DFT results

compound & symmetry & system & method & ΔH_sol(Ca on Hf site) [eV] & enthalpy of solution of Ca substituting for Hf at the solubility limit [eV] & misfit volume of substitutional calcium on the hafnium sublattice [Å3] \\
\hline
HfNbC & Pmn2_1, No. 31 & dilute Ca solute & r²SCAN & 2.36 & 2.36 & 5.2 \\